First-principles data

r2SCAN+rVV10 predicts that the (001) surface of AgMnBr4 (P21/c) has an ionization energy of 6.4 eV.
r²SCAN predicts that a (11$\bar{2}$0) slab of hexagonal gadolinium indate has an ionization energy of 5.9 eV.
r2SCAN+rVV10 predicts that a (20$\bar{1}$) slab of In$_2$Se$_5$ (C2/m, monoclinic) has an ionization energy of 5.6 eV.
r2SCAN+U gives a (010) slab of CaMnB$_2$O$_5$ (P2$_1$/c, monoclinic) an ionization energy of 4.7 eV.
r2SCAN+rVV10 predicts that a (001) slab of BiCuTe$_2$ (Pnma, orthorhombic) has an ionization energy of 5.0 eV.
r2SCAN+rVV10 gives a (0001) slab of hexagonal perovskite Ba$_5$Nb$_4$O$_{15}$ an ionization energy of 5.1 eV.
r2SCAN+rVV10 predicts that a (001) slab of InRe$_4$C$_{14}$O$_{14}$I$_3$ (C2/c, monoclinic) has an ionization energy of 6.1 eV.
r2SCAN+U predicts that the (110) surface of CaNiGe2O6 (C2/c) has an ionization energy of 7.1 eV.
r2SCAN+U+rVV10 predicts that the (001) surface of Ca2Mn(PO4)2·2H2O (P-1) has an ionization energy of 6.0 eV.
r2SCAN+rVV10 predicts that the (210) surface of Cd5TeSe4 (I-4) has an ionization energy of 5.8 eV.
r²SCAN predicts that the (001) surface of HfSe2S (P21/m) has an ionization energy of 5.8 eV.
r²SCAN predicts that a (100) slab of olivine-type cadmium orthogermanate has an ionization energy of 6.2 eV.
r2SCAN+rVV10 gives a (100) slab of monoclinic CuMnO$_2$ an ionization energy of 5.1 eV.
r²SCAN gives a (100) slab of wurtzite-derived Mg$_2$PN$_3$ an ionization energy of 3.8 eV.
r2SCAN+rVV10 predicts that a (011) slab of manganese(II) orthophosphate (Mn$_3$(PO$_4$)$_2$) (P2$_1$/c, monoclinic) has an ionization energy of 5.8 eV.
r2SCAN+U predicts that a (110) slab of spessartine (Mn$_3$Al$_2$Si$_3$O$_{12}$) has an ionization energy of 5.2 eV.
r²SCAN gives a (11$\bar{2}$) slab of Gd$_5$Ru$_2$O$_{12}$ (C2/m, monoclinic) an ionization energy of 5.1 eV.
r2SCAN+rVV10 predicts that a (11$\bar{1}$) slab of patronite vanadium tetrasulphide (C2/c, monoclinic) has an ionization energy of 5.3 eV.
r2SCAN+rVV10 predicts that a (011) slab of SrGa$_2$Te$_2$Se$_2$ (Cccm, orthorhombic) has an ionization energy of 5.9 eV.
r²SCAN predicts that the (110) surface of Sr3BiN (Pm-3m) has an ionization energy of 1.8 eV.
r2SCAN+rVV10 gives a (0001) slab of MnSb$_2$Se$_4$ (R$\bar{3}$m, rhombohedral) an ionization energy of 5.0 eV.
r2SCAN+rVV10 predicts that a (100) slab of CuAlSnSe$_4$ (I$\bar{4}$, tetragonal) has an ionization energy of 5.7 eV.
r2SCAN+rVV10 gives a (101) slab of ordered BiTe$_{0.5}$S$_{2.5}$ (Pmmn, orthorhombic) an ionization energy of 6.3 eV.
r²SCAN predicts that the (010) surface of La2W3O12 (C2/c) has an ionization energy of 7.7 eV.